Computed values

| formula | theory | remark | adatom binding energy relative to the free atom (negative = bound) [eV] |
|---|---|---|---|
| a single Co adatom on Cu(100) with Ir in a quarter of its top layer | r²SCAN+rVV10 | this method missed its lab check on metal adatoms; the adatom is partly embedded, or the surface buckles under it; the added element's arrangement is assumed | -4.221 |
| single Co adatom on the Ru(0001) surface alloy with 25 at.% Mg in the outermost layer | r²SCAN+rVV10 | this method missed its lab check on metal adatoms; the slab's magnetism may be an artefact; the added element's arrangement is assumed | -4.312 |